DFT results

CdAg2Li [Fm-3m], (110) face, 4.7 Å slab by r2SCAN+D3(BJ) => E_vac − EF 3.8 eV